{"formula": "Cr(CO)6 on clean monoclinic HfO2(-111)", "case": "intact molecule, surface coverage 0.76 nm^-2", "xc": "r²SCAN+rVV10", "shortest adsorbate–surface O–Hf distance [Å]": 2.18, "shortest adsorbate–surface C–O distance [Å]": 1.33, "largest change in d(Cr–C) from the free to the adsorbed molecule [Å]": 0.160, "largest change in d(C–O) from the free to the adsorbed molecule [Å]": 0.129}
{"formula": "amorphous In-Ga-Zn oxide (In:Ga:Zn = 1:3:2)", "case": "O atom (of a hydroxyl; neighbours Zn at 2.06 Å (which has 4 O), Ga at 2.07 Å (6 O), In at 2.50 Å (4 O); H at 0.971 Å; 0.97 Å from the defect) at interstitial H (charge -1; as a hydroxyl; nearest metals Ga at 2.4 Å, Zn at 2.5 Å, In at 2.6 Å, Zn at 2.8 Å and Zn at 2.8 Å)", "xc": "LAK ΔSCF on r²SCAN geometries", "remark": "a learned potential made the glass; metals trap two of the electrons, and in HSE06 such forms are almost never as stable as charge +1; without the cell's charged background, about 0.2 eV higher per unit of positive charge", "O 1s BE shift vs. mean O BE of the defect-free film [eV]": 1.50}
{"formula": "bare Cu(111)", "case": "C atom (bonded to 2 H, C and Si) of intact adsorbed (3-aminopropyl)triethoxysilane, coverage 0.67 per nm²", "xc": "PBEsol ΔSCF on r²SCAN+rVV10 geometries", "remark": "its lab check passed, but had no case like this", "EB(C 1s) (EF = 0, calibrated to one experimental line) [eV]": 284.37}
{"formula": "α-cristobalite SiO2(101) surface with 4.9 single silanol groups per nm²", "case": "band of the Si-O stretch of OH bonded to Si (the higher in wavenumber of 2 such; 3 modes per cell) at the reacting site after the step O-SiMe3* + Sn(NMe2)4 → O-Sn(NMe2)3* + SiMe3(NMe2) (earlier: SiMe3(NMe2) binds at O-H and loses NMe2 as HNMe2), cell area 1.6 nm²", "xc": "rev-vdW-DF2", "remark": "not checked against measurements; the product may have lower forms", "per-cell infrared absorption intensity for light polarized normal to the surface [km/mol]": 220}
{"formula": "Si(110) with a monolayer of H (one on each outermost Si atom)", "case": "etch step (*Si)(*SiH)2SiI + I2(g) → (*SiH)2SiI2 + *SiI (I2 breaking the Si-Si back bond), 1.25 nm² surface cell", "xc": "RPBE//r²SCAN+rVV10", "remark": "not checked against measurements", "E(product) − E(separated reactants) at the best site found [eV]": 0.95}
{"formula": "CH3O on Rh(111) precovered with C5HF6O2 (hfac) at 1.3 per nm²", "case": "1.57 nm² cell, hfac: hexafluoroacetylacetonate", "xc": "RPBE//rev-vdW-DF2", "remark": "the same calculation in rev-vdW-DF2 missed its lab check on clean surfaces", "reaction energy to form it from the gases CH4, H2O and H2 [eV]": 1.56}
{"formula": "clean CoSi2(111) with the surface stacking sequence Si/Co/Si", "case": "surface Co atom (bonded to H and 7 Si, and to C of the adsorbate; 0.4 Å below the adsorbate-free surface's top heavy atom) beside reacted InMe3 (split into CH3In (on Co and Si), CH3 (on Co and Si) and CH3 (on Si)), coverage = 0.91/nm2", "xc": "RPBE ΔSCF on r²SCAN+rVV10 geometries", "remark": "its lab check passed, but had no case like this; other products may be lower", "cobalt 2p3/2 core-electron binding energy shift (ΔCEBE) from the same level in the substrate [eV]": -0.17}
{"formula": "clean W(110)", "case": "band of the antisymmetric C-H stretch of CH3 bonded to N (mixed with the C-H stretch of CH3 bonded to Si and W; 2 modes per cell) at the reacting site after the step SiMe3(NMe2) → SiMe3* + NMe2*, cell area 1.1 nm²", "xc": "r²SCAN+rVV10", "remark": "such values missed their lab check in r2SCAN+rVV10; the product may have lower forms", "harmonic freq. (intensity-weighted avg.) [1/cm]": 3025, "fundamental frequency in the Morse oscillator model [1/cm]": 2870, "ω_harm (D in place of H) [1/cm]": 2242}
{"formula": "GaAs (gallium arsenide)", "case": "silicon replacing gallium paired with hydrogen at an interstitial site (Si_{Ga}–H_{i}), charge +1, spin 1/2, about C3v symmetry, nucleus: Ga with 4 As at 2.44 to 2.46 Å, 5.88 Å from the atom with the most spin, mean of 3 alike", "xc": "HSE06", "remark": "this charge is never the stable one; the isotropic part lacks core polarization", "isotropic hyperfine parameter a(⁶⁹Ga) [MHz]": 43.2, "b(⁶⁹Ga) (axial hf term, A∥ = a + 2b) [MHz]": 3.52}
{"formula": "fluorinated m-ZrO2(-111) with 18.0 F/nm²", "case": "ligand transfer F* + BCl3 → Cl* + BFCl2, which hands Cl to a top Zr atom (originally bonded to 5 F and 3 O; already with 1 Cl in place of as many F), 1.33 nm² surface cell", "xc": "ωB97M-V//r²SCAN+rVV10", "remark": "r2SCAN+rVV10 missed its lab check on barriers; a lower path may exist; a surface atom is also pulled from its site; the starting surface has a lower form; the surface is metastable, as it has a lower form", "activation energy from the adsorbed state [eV]": 1.00, "transition state energy with respect to the separated reactants [eV]": 0.53, "transition-state energy relative to the adsorbed products [eV]": 0.61, "highest overall barrier between any state and a later state, with the desorption step counted [eV]": 1.00}
{"formula": "interstitial C near the interface of nitrided SiO2 on 4H-SiC(11-20)", "case": "0.9 Å into the amorphous SiO2 from interface 2, bonded to 1 N at charge +2, bonded to 1 H + 1 O + 2 Si at charge -2", "xc": "HSE06", "remark": "one site in one model; one charge is only metastable; includes a wider rearrangement of the stack; the defect moves or rebonds away from this site; this method missed its lab check; includes rebonding", "vertical transition level for charge -2 to -1 above the VBM of 4H-SiC [eV]": 1.59, "reorganisation energy released in charge state -1 after vertical charge transition from -2 [eV]": 2.04, "configuration coordinate displacement ΔQ for the -1/-2 transition [amu^½ Å]": 6.3}
{"formula": "amorphous Ga-Zn-O with Ga:Zn = 1:5", "case": "O atom (bonded to 4 Zn; 2.50 Å from the defect) at an O vacancy (charge +2; the missing O was bonded to 4 Zn; nearest metals Zn at 1.6 Å, Zn at 1.9 Å, Zn at 2.2 Å, Zn at 2.5 Å and Zn at 3.1 Å)", "xc": "HSE06 on r²SCAN geometries", "remark": "such values missed their lab check; a learned potential made the glass; includes a lasting rearrangement of the glass", "oxygen-17 quadrupolar coupling C_Q [MHz]": 2.11}
{"formula": "CH3CHCH2/IrSi(011) (b < a < c setting, Si-terminated) with 15.3 Si/nm² preadsorbed", "case": "surface cell area 1.57 nm²", "xc": "rev-vdW-DF2", "remark": "the surface itself rearranges; the layer is metastable", "net Bader charge of the adsorbate [e]": -1.21, "work function shift upon adsorption [eV]": -0.29, "wavenumber of the stiffest harmonic adsorbate mode [1/cm]": 2992}
{"formula": "silicon (amorphous, hydrogenated, 10 at.% H, cell formula H12Si108)", "case": "reaction Si-H + CH3OH → Si-OCH3 + H2 of one molecule with one Si-H bond, at a 1.5 Å bond chosen as representative, where the Si under attack has one H neighbor at 1.50 Å and three Si at 2.38, 2.39 and 2.41 Å, and the leaving H is bound to 1 Si", "xc": "PBE0-D3(BJ) on r²SCAN+rVV10 geometries", "remark": "barely checked against measurements; a learned potential made the glass; some cells of the glass have a lower form; probably about 0.2 eV too low, to judge by coupled cluster on molecules", "transition-state energy relative to the gas-phase molecule and pristine glass [eV]": 2.14}
{"formula": "bare β-Ga2O3(010) slab", "case": "etch step *Ga + *OH + HCl(g) → *Ga-Cl + H2O(g) (HCl turning OH into H2O; once the site has reacted with 1 HCl), 1.37 nm² surface cell", "xc": "r²SCAN+rVV10", "remark": "the surface is metastable, as it has a lower form; charges from the smooth valence density", "Bader charge QB (reacting O, TS) [e]": -1.28, "Bader charge QB (reacting Cl, TS) [e]": -0.46, "Bader charge QB (reacting H, TS) [e]": 0.47}
{"formula": "cation-anion co-doped m-ZrO2 (P21/c), Al on 3.12% of cation sites, H on 1.56% of anion sites", "case": "unstressed, disorder represented by a single Zr31AlO63H quasirandom cell", "xc": "LDA", "average low-frequency dielectric constant at constant strain": 19.0, "lowest principal static dielectric constant at constant strain": 15.6, "intermediate principal static κ at fixed strain": 19.9, "ε_max^S (static, largest principal value)": 21.5}
{"formula": "reaction Ru(hfac)2(CO)2* → Ru(hfac)(CO)2* + hfac* on Ru(0001) precovered with 3.8 NH per nm²", "case": "1.59 nm² cell, hfac: hexafluoroacetylacetonate", "xc": "rev-vdW-DF2", "remark": "this method missed its lab check on clean surfaces' barriers; DFT didn't follow the whole path", "ETS − EIS, with the adsorbed reactant as initial state [eV]": 0.67}
{"formula": "interstitial Cl in amorphous InGaZnO4 of low density (4.75 g/cm³)", "case": "mean over sites", "xc": "HSE06", "remark": "a learned potential made the glass; not checked against measurements; a lower hop is often missed; one hop doesn't show how mobile it is", "minimum hopping barrier Eb of Cl in charge state -1 [eV]": 0.82}
{"formula": "amorphous 3:2:1 indium-gallium-zinc oxide", "case": "Zn atom (neighbours O at 1.93, 1.97, 1.99 and 2.06 Å; nearest metal Ga at 3.10 Å), non-defective cell, melt-quench realization 8", "xc": "r2SCAN", "remark": "not checked against measurements; a learned potential made the glass", "Zn 1s BE shift (initial state only) vs. mean Zn BE of the defect-free film [eV]": 0.10}
{"formula": "substitutional Ta on the Ti site 4.5 Å below the Si-terminated C49-TiSi2(021) surface", "case": "axis setting a < c < b", "xc": "BEEF-vdW on rescaled rev-vdW-DF2 geometries", "remark": "the same calculation in rev-vdW-DF2 missed its lab check on pure metals; the real surface would probably be partly covered by its own adatoms", "energy to replace one titanium atom with tantalum using the elemental solids as reservoirs [eV]": 0.55}
{"formula": "surface reaction Mo(C6H6)2* → Mo(cyclo[CCHCHCHCHCH])(C6H6)* + H* on Mo(321) with a preadsorbed C6H6 coverage of 1.2 per nm²", "case": "surface cell area 1.67 nm²", "xc": "r²SCAN+rVV10//rev-vdW-DF2", "remark": "the same calculation in rev-vdW-DF2 missed its lab check on clean surfaces' barriers; DFT didn't follow the whole path", "transition-state energy relative to the gas-phase reactant [eV]": -4.72}
{"formula": "amorphous 2:1:2 indium-gallium-zinc oxide", "case": "O atom (bonded to 4 In at 2.10 to 2.29 Å), non-defective cell, melt-quench realization 5", "xc": "r2SCAN", "remark": "such values missed their lab check; a learned potential made the glass", "oxygen-17 quadrupolar coupling C_Q [MHz]": -2.82, "EFG asymmetry parameter η": 0.27}
{"formula": "heavily mercury-doped InAs (F-43m, 1.1×10²¹ dopant atoms/cm³ on 6.25% of the indium sites)", "case": "periodic doping, neutral charge state, lattice vectors held at pristine r2SCAN+rVV10 values, SOC off", "xc": "TASK on r²SCAN geometries", "remark": "not checked against measurements", "relative band velocity at EF (doped/undoped, with the dopant-array band-folding correction)": 1.01, "Bloch character of the unfolded band at the Fermi energy [%]": 78, "relative Hg weight in the band's Fermi-surface states [%]": 7.2, "host band weight on the substitution site before doping (at the Fermi surface) [%]": 1.6}
{"formula": "AlN (aluminum nitride)", "case": "beryllium replacing aluminum paired with germanium replacing aluminum (Be_{Al}–Ge_{Al}), lowest formation energy configuration for each q", "xc": "DD-r²SCAN", "remark": "not checked against measurements", "relaxation volume in charge state 0 [Å^3]": -4.0, "dE_f/dε for biaxial strain in the (001) plane, tension positive, q = 0 [meV/%]": 89, "dE_f/dε for uniaxial stress ∥ [100] (ε > 0 in tension, q = 0, min. over orientations) [meV/%]": 30, "maximum ∂E_form/∂ε over orientations, uniaxial tension along [100] with lateral relaxation, charge state 0 [meV/%]": 35}
{"formula": "hexagonal gallium nitride", "case": "substitutional Tc impurity at the Ga site, charge +1, spin 1/2, about Cs symmetry, nucleus: Ga with 4 N at 1.92 to 2.01 Å, 3.12 Å from the atom with the most spin", "xc": "PBEsol on HSE06 geometries", "remark": "the isotropic part lacks core polarization", "isotropic hyperfine parameter a(⁶⁹Ga) [MHz]": 106, "b(⁶⁹Ga) (axial hf term, A∥ = a + 2b) [MHz]": 7.17}
{"formula": "amorphous In-Zn-O with In:Zn = 2:1", "case": "O atom (bonded to 3 In and 1 Zn at 1.96 to 2.37 Å), non-defective cell, melt-quench realization 6", "xc": "HSE06 on r²SCAN geometries", "remark": "such values missed their lab check; a learned potential made the glass", "oxygen-17 quadrupolar coupling C_Q [MHz]": 4.24}
{"formula": "GaP (gallium phosphide)", "sg": "No. 216", "case": "Ga vacancy at the P core of the Lomer edge dislocation, Burgers vector 1/2⟨110⟩, line along ⟨110⟩, glide plane (001), core structure: 5/7 ring, one defect per 15.4 Å of line", "xc": "r2SCAN", "remark": "this method missed its lab check in Si; may be much too strong, as the cell's other dislocations add to the shear; includes the potential of a charged line, which depends on the cell; the crystal between the cell's cores is strongly sheared", "defect–dislocation interaction energy at EF = Eg/2 above the VBM, attraction counted as positive, charge -1 at the core and -2 in bulk [eV]": 2.18, "segregation energy to the dislocation for charge state -1, sign chosen so that positive means attraction [eV]": 2.52, "segregation energy to the dislocation for charge state -2, sign chosen so that positive means attraction [eV]": 1.97, "segregation energy to the dislocation for charge state -3, sign chosen so that positive means attraction [eV]": 2.21}
{"formula": "diamond-cubic Ge", "sg": "Fd-3m", "case": "Bi on Ge's site next to C on Ge's site, net spin 1 μB at charge 0 and 0 μB at charge -1", "xc": "HSE06 + one-dimensional multiphonon theory", "remark": "from an extrapolated curve; such values missed their lab check badly, and real capture can be far faster", "direct nonradiative multiphonon electron capture cross section at T = 300 K, initial charge state 0 [cm²]": 6.8e-14, "direct nonradiative multiphonon electron capture cross section at T = 150 K, initial charge state 0 [cm²]": 1.2e-13, "direct nonradiative multiphonon electron capture cross section at T = 450 K, initial charge state 0 [cm²]": 4.7e-14, "electron capture coefficient Cn at 300 K by direct multiphonon capture, initial charge state 0 [cm³/s]": 1.7e-06, "activation energy of the electron capture cross-section near 300 K, charge state 0 [eV]": -0.02}
{"formula": "NO on S's site in free-standing monolayer 1T-SnS2", "xc": "r²SCAN+rVV10", "remark": "the same atoms are lower as another defect; such values missed their lab check", "ε(0/+) − Ev [eV]": 0.20, "Ec − ε(0/+) [eV]": 1.75, "(+1/0) charge transition level relative to the vacuum level [eV]": -6.91}
{"formula": "Mo-site-doped 2H-MoTe2 (P63/mmc) with an atomic ratio Ti/(Mo + Ti) of 4.17% (5.4×10²⁰ cm⁻³)", "case": "no SOC, bulk layered, periodic neutral dopants at the undoped r2SCAN+rVV10 lattice constants, mm2 site", "xc": "TASK on r²SCAN+rVV10 geometries", "remark": "not checked against measurements; another form is close in energy, and other methods may prefer it", "calculated mean energy of the minority-spin in-gap impurity band above the valence band maximum [eV]": 0.24, "calculated minimum energy E_min of the impurity-derived minority-spin gap states (vs. VBM) [eV]": 0.21, "calculated upper limit of the minority-spin band of impurity gap states above the valence-band maximum (VBM) [eV]": 0.30, "occupation of the minority-spin impurity band in the band gap [%]": 0.0, "degree of localisation on Ti of the minority-spin impurity band in the gap [%]": 12, "fraction of the minority-spin in-gap impurity band localized on the nearest neighbors of Ti [%]": 7}
{"formula": "hydrolysis of the Si-O bond of a Si(OH)3-OSi(CH3)3 model cluster (silylated oxide or low-k film) under acidic attack by H3O⁺ in aqueous solution", "case": "plus 3 explicit H2O, etchant conc. 1 M, proceeding associatively", "xc": "PBE0-D3(BJ)/SMD//B3LYP-D4", "remark": "this method missed its lab check; probably too high, as the hydronium must stay beside the bond", "Gibbs free energy of association of the separated reactants into the reactant complex at 25 °C [kJ/mol]": 22.2, "Gibbs free energy of the intermediate (adduct) relative to the separated reactants at 25 °C [kJ/mol]": 90.7, "ΔG(separated reactants → TS2) for Si–O bond cleavage with transfer of hydrogen at 25 °C [kJ/mol]": 87.4, "relative free energy of the product complex (PC) at 25 °C, with the sum of the isolated reactants set to zero [kJ/mol]": 40.6}
{"formula": "4H-SiC (P63mc) with Tl on 2.78% of the Si sites (1.3×10²¹ cm⁻³)", "case": "periodic array of neutral dopants, site beside 4 C (hexagonal), at the undoped r2SCAN lattice, site symmetry 3m, no spin-orbit coupling", "xc": "HSE06 on r²SCAN geometries", "remark": "not checked against measurements; another form is close in energy, and other methods may prefer it", "spin-down (minority) shift on doping of the lowest branch of the split conduction band edge [eV]": 0.054, "spectral weight of the lowest level of the split conduction band edge (minority spin) [%]": 72, "doping-induced energy shift of the second-lowest CBM sublevel, minority spin [eV]": 0.295, "CBM spectral weight in the second lowest of its split levels (minority spin) [%]": 23}